DFT results

formula; symmetry; method; remark; enthalpy of mixing ΔH_mix from the I222 end members CaAg2SiSe4 and CaAg2SiS4 [meV per atom]
CaAg2SiSe3S; No. 1; MACE-MPA-0 (machine-learned potential); doubtful: the cell and its end members may not have kept one structure; 2.136